Crystal & Theory & Remark & Effective work function [eV] \\
\hline
crystalline CrPd gate electrode on HfSiO$_{4}$, with 4.5 interfacial O atoms per nm² & DFT-r2SCAN & a learned potential made the glass; this method failed its lab check & 5.215 \\
largely disordered BaIr on amorphous Al2O3 with 2 O/nm² between them & DFT-r2SCAN & a learned potential made the glass; this method failed its lab check & 3.420 \\
Ru$_{3}$Ag gate electrode on ZrO$_{2}$ & DFT-r2SCAN & a learned potential made the glass; this method failed a lab check: effective work function on HfO₂ & 4.190 \\
largely disordered CuTi gate electrode on HfO$_{2}$ & DFT-r2SCAN & a learned potential made the glass; this method failed its lab check & 3.896 \\
largely disordered LuRu on amorphous HfO2 with 2 O/nm² between them & DFT-r2SCAN & a learned potential made the glass; this method failed its lab check & 3.731 \\
Nb gate electrode on HfSiO$_{4}$ & DFT-r2SCAN & a learned potential made the glass; this method failed a lab check: effective work function on HfO₂ & 4.014 \\
W$_{3}$Be gate electrode on HfO$_{2}$ & DFT-r2SCAN & a learned potential made the glass; this method failed a lab check: effective work function on HfO₂ & 3.762 \\
Rh$_{3}$Ti gate electrode on Al$_{2}$O$_{3}$ & DFT-r2SCAN & a learned potential made the glass; this method failed a lab check: effective work function on HfO₂ & 4.451 \\